AlGa<sub>2</sub>P<sub>3</sub> in I-4m2, no. 119, (100) slab, 5.8 Å film by PBE+D3 → electron affinity 4.99 eV
BGaInP<sub>3</sub> in P3m1, no. 156 by PW91 (remark: doubtful: the gap is so narrow that the bands may be inverted) → mean electron effective mass 0.14 electron masses